Simulation summary

1. Mg₄Ge₄Te₃SSe₄ (space group No. 1): DFT (PBEsol) electron effective mass 0.24 m_e
2. Sr₂SnIrO₆ (space group No. 12): HSE06 hybrid DFT (remark: doubtful) theoretical band gap 1.00 eV
3. Y₆Ir₄AgAu (space group No. 139), on the lattice of Y6Cu4AgAu: HSEsol density of states within about 0.4 eV of the Fermi level 0.501 states/eV per atom
4. M'-LuTaO₄ (space group No. 13): DFT-LDA theoretical smallest direct gap 4.276 eV